Computed values

formula	symmetry	method	formation enthalpy [eV/atom]
CaCuSn<sub>3</sub>	Cmmm, orthorhombic	r2SCAN meta-GGA	-0.30
TaCoRuAl	F-43m, cubic	r2SCAN meta-GGA	-0.59
FePd<sub>5</sub>Pt<sub>6</sub>	Cmmm, orthorhombic	r2SCAN meta-GGA	-0.13
KTl<sub>2</sub>Sn<sub>2</sub>Br<sub>7</sub>	Imm2, orthorhombic	r²SCAN+rVV10	-1.00
A-site-ordered BaNdMn<sub>2</sub>O<sub>6</sub>	-	r²SCAN+U	-2.74
Hf<sub>2</sub>Mn<sub>3</sub>Al	R-3m, rhombohedral	r2SCAN meta-GGA	-0.28
C8H12ClN3O3S	P21	r²SCAN+rVV10	-0.35
LiTaO<sub>2</sub>F<sub>2</sub>	P2<sub>1</sub>/c, monoclinic	r2SCAN meta-GGA	-3.24
Na<sub>2</sub>CaMnF<sub>6</sub>	R3, rhombohedral	r²SCAN+U	-3.32
MgMnSi	P4/nmm	r2SCAN meta-GGA	-0.25
SrHfWO<sub>6</sub>	P-31c, trigonal	r2SCAN meta-GGA	-3.09
Ti3NbIr	P-1	r2SCAN meta-GGA	-0.43
SrCaCu	C2/m, monoclinic	r2SCAN meta-GGA	-0.02
Ba<sub>2</sub>AuSn	P2<sub>1</sub>/m, monoclinic	r2SCAN meta-GGA	-0.74
Y3Ni7Pd2	R-3m	r2SCAN meta-GGA	-0.43
Sr2CuZn2	C2/m	r2SCAN meta-GGA	-0.16